| compound | space group | case | functional | remark | result |
|---|---|---|---|---|---|
| Si–O bond cleavage in SiF$_{3}$-OSi(OH)$_{3}$ (SiO$_{2}$ cluster model) by OH⁻ and N(CH$_{3}$)$_{4}$⁺ in aqueous solution | - | with 3 extra waters treated explicitly, 1 mol L⁻¹ preassembled etchant, via an associative path other than the lowest path identified | PBE0-D3(BJ)/SMD//B3LYP-D4 | this method missed its lab check | largest free energy barrier at 25 °C measured from the reactants or any preceding minimum 69.5 kJ mol⁻¹ |
| Ge$_{2}$NiY | Cmcm | structure optimized with r2SCAN, axes chosen so that b > c > a | r²SCAN | - | specific Sharvin conductance, (111) plane 0.545 ×10¹⁵ S/m² |